Computed values

| Formula | Symmetry | Case | Method | Remark | Result |
|---|---|---|---|---|---|
| Ti | P6₃/mmc, no. 194 | suspended (101̄0)-oriented film, 0.76 nm in thickness,, 6 atomic layers, both faces Ti-terminated and cut 0.85 Å above the next layer, 300 K, current along [0001] | PBEsol on rescaled r²SCAN geometries | not checked against measurements; a lower magnetic state may have been missed; the relaxation wasn't fully converged; functionals differ widely on its moments | G_ball/W (ΔE_F = -0.2 eV) 3.12 G₀/nm; G_ball/W (ΔE_F = -0.1 eV) 4.91 G₀/nm; G_ball/W (ΔE_F = +0.1 eV) 8.83 G₀/nm; G_ball/W (ΔE_F = +0.2 eV) 9.88 G₀/nm |
| Cu₂Al₃ | P3̄m1, no. 164 | suspended (0001)-oriented film, 2 nm in thickness,, 20 atomic layers, both faces Al-terminated and cut 0.95 Å above the next Cu layer, 300 K, current along [11-20] | r2SCAN meta-GGA | not checked against measurements; magnetic here, unlike the bulk, perhaps spuriously; another spin state competes | G_ball/W (ΔE_F = -0.2 eV) 15.7 G₀/nm; G_ball/W (ΔE_F = -0.1 eV) 15.6 G₀/nm; G_ball/W (ΔE_F = +0.1 eV) 14.7 G₀/nm; G_ball/W (ΔE_F = +0.2 eV) 14.4 G₀/nm |
| PdSi | Pnma | free-standing 0.86 nm thick (010) film, 5 atomic layers, 300 K, current along [001] | PBEsol + non-self-consistent spin-orbit coupling on rescaled r²SCAN geometries | not checked against measurements | G_ball/W (ΔE_F = -0.2 eV) 3.80 G₀/nm; G_ball/W (ΔE_F = -0.1 eV) 3.66 G₀/nm; G_ball/W (ΔE_F = +0.1 eV) 3.94 G₀/nm; G_ball/W (ΔE_F = +0.2 eV) 3.68 G₀/nm |
| Al₃Hf | I4/mmm, no. 139 | suspended (112)-oriented film, 3.05 nm in thickness,, D022 structure, 13 atomic layers, 300 K, current along [1-10] | RPBE on rescaled r²SCAN geometries | not checked against measurements | G_ball/W (ΔE_F = -0.2 eV) 12.7 G₀/nm; G_ball/W (ΔE_F = -0.1 eV) 12.3 G₀/nm; G_ball/W (ΔE_F = +0.1 eV) 11.2 G₀/nm; G_ball/W (ΔE_F = +0.2 eV) 10.7 G₀/nm |
| Al₂Sc | Fd3̄m, no. 227 | suspended (111)-oriented film, 0.65 nm in thickness,, 5 atomic layers, both faces Al-terminated and cut 1.64 Å above the next Sc layer, 300 K, current along [1-21] | PBEsol on rescaled r²SCAN geometries | not checked against measurements; very sensitive to the Fermi level | G_ball/W (ΔE_F = -0.2 eV) 5.31 G₀/nm; G_ball/W (ΔE_F = -0.1 eV) 5.90 G₀/nm; G_ball/W (ΔE_F = +0.1 eV) 2.71 G₀/nm; G_ball/W (ΔE_F = +0.2 eV) 2.64 G₀/nm |
| NiSi₂ | Fm3̄m, no. 225 | suspended (111)-oriented film, 1.24 nm in thickness,, 12 atomic layers, both faces Si-terminated and cut 0.78 Å above the next Ni layer, with 8 N atoms/nm² adsorbed in an ordered layer on the top face, 300 K, current along [10-1] | PBEsol on rescaled r²SCAN geometries | not checked against measurements | G_ball/W (ΔE_F = -0.2 eV) 5.96 G₀/nm; G_ball/W (ΔE_F = -0.1 eV) 5.82 G₀/nm; G_ball/W (ΔE_F = +0.1 eV) 6.05 G₀/nm; G_ball/W (ΔE_F = +0.2 eV) 7.09 G₀/nm |
| TaN | P6̄m2, no. 187 | suspended (0001)-oriented film, 0.72 nm in thickness,, 5 atomic layers, both faces Ta-terminated, with 6.7 H atoms/nm² adsorbed in an ordered layer on the top face, 300 K, current along [11-20] | PBEsol on rescaled r²SCAN geometries | not checked against measurements; functionals differ widely on its moments | G_ball/W (ΔE_F = -0.2 eV) 6.24 G₀/nm; G_ball/W (ΔE_F = -0.1 eV) 5.46 G₀/nm; G_ball/W (ΔE_F = +0.1 eV) 4.12 G₀/nm; G_ball/W (ΔE_F = +0.2 eV) 3.66 G₀/nm |
| OsAl | Pm-3m | free-standing 1.82 nm thick (111) film, 21 atomic layers, both faces Al-terminated, 300 K, current along [10-1] | r2SCAN meta-GGA | not checked against measurements | G_ball/W (ΔE_F = -0.2 eV) 21.3 G₀/nm; G_ball/W (ΔE_F = -0.1 eV) 20.6 G₀/nm; G_ball/W (ΔE_F = +0.1 eV) 19.1 G₀/nm; G_ball/W (ΔE_F = +0.2 eV) 17.8 G₀/nm |
| HfN | Fm3̄m, no. 225 | suspended (111)-oriented film, 2.99 nm in thickness,, 23 atomic layers, both faces Hf-terminated, 300 K, current along [10-1] | PBEsol on rescaled r²SCAN geometries | not checked against measurements; a slightly lower magnetic state may exist | G_ball/W (ΔE_F = -0.2 eV) 25.6 G₀/nm; G_ball/W (ΔE_F = -0.1 eV) 26.4 G₀/nm; G_ball/W (ΔE_F = +0.1 eV) 27.1 G₀/nm; G_ball/W (ΔE_F = +0.2 eV) 28.1 G₀/nm |
| ZrSi₂ | Cmcm, no. 63 | suspended (010)-oriented film, 4.71 nm in thickness,, 31 atomic layers, both faces Si-terminated and cut 2.14 Å above the next Zr layer, 300 K, current along [100] | r2SCAN meta-GGA | not checked against measurements | G_ball/W (ΔE_F = -0.2 eV) 18.3 G₀/nm; G_ball/W (ΔE_F = -0.1 eV) 18.4 G₀/nm; G_ball/W (ΔE_F = +0.1 eV) 21.5 G₀/nm; G_ball/W (ΔE_F = +0.2 eV) 24.3 G₀/nm |
| TaC | Fm-3m | free-standing 2.9 nm thick (100) film, 13 atomic layers, 300 K, current along [011] | r2SCAN meta-GGA | not checked against measurements | ballistic conductance divided by width (G_b/W) 38.1 G₀/nm; specific ballistic conductance G_b/A 1.02 ×10¹⁵ S/m²; ballistic conductance per unit area relative to bulk 0.947; σ/σ_bulk in the constant relaxation time approximation with τ = τ_bulk 0.884 |
| RhAl | Pm3̄m, no. 221 | suspended (110)-oriented film, 5.05 nm in thickness,, 24 atomic layers, 300 K, current along [001] | RPBE on rescaled r²SCAN geometries | not checked against measurements | G_ball/W (ΔE_F = -0.2 eV) 27.2 G₀/nm; G_ball/W (ΔE_F = -0.1 eV) 29.2 G₀/nm; G_ball/W (ΔE_F = +0.1 eV) 34.9 G₀/nm; G_ball/W (ΔE_F = +0.2 eV) 42.5 G₀/nm |
| Al3Ir | P63/mmc | free-standing 1.93 nm thick (0001) film, 15 atomic layers, both faces Al-terminated and cut 1.32 Å above the next Al/Ir layer, 300 K, current along [11-20] | RPBE on rescaled r²SCAN geometries | not checked against measurements | ballistic conductance divided by width (G_b/W) 8.56 G₀/nm; specific ballistic conductance G_b/A 0.339 ×10¹⁵ S/m²; ballistic conductance per unit area relative to bulk 1.31; σ/σ_bulk in the constant relaxation time approximation with τ = τ_bulk 1.39; relative contribution of the majority spin channel to the total ballistic conductance 61 % |
| PtAl₂ | Fm3̄m, no. 225 | suspended (100)-oriented film, 0.49 nm in thickness,, 3 atomic layers, both faces Al-terminated, 300 K, current along [001] | PBEsol on rescaled r²SCAN geometries | not checked against measurements | G_ball/W (ΔE_F = -0.2 eV) 4.85 G₀/nm; G_ball/W (ΔE_F = -0.1 eV) 4.87 G₀/nm; G_ball/W (ΔE_F = +0.1 eV) 4.70 G₀/nm; G_ball/W (ΔE_F = +0.2 eV) 4.81 G₀/nm |
| Re | P6₃/mmc, no. 194 | suspended (0001)-oriented film, 0.45 nm in thickness,, 2 atomic layers, 300 K, current along [1-100] | RPBE on rescaled r²SCAN geometries | not checked against measurements | G_ball/W (ΔE_F = -0.2 eV) 7.17 G₀/nm; G_ball/W (ΔE_F = -0.1 eV) 7.08 G₀/nm; G_ball/W (ΔE_F = +0.1 eV) 8.76 G₀/nm; G_ball/W (ΔE_F = +0.2 eV) 7.98 G₀/nm |
| MoSi₂ | I4/mmm, no. 139 | suspended (110)-oriented film, 2.94 nm in thickness,, 13 atomic layers, with 5.6 H atoms/nm² adsorbed in an ordered layer on the top face, 300 K, current along [1-1-1] | r2SCAN meta-GGA | not checked against measurements | ballistic conductance divided by width (G_b/W) 7.74 G₀/nm; specific ballistic conductance G_b/A 0.204 ×10¹⁵ S/m²; ballistic conductance per unit area relative to bulk 1.51; σ/σ_bulk in the constant relaxation time approximation with τ = τ_bulk 1.01; ballistic conductance ratio G/G_clean (same crystallographic direction) 0.959 |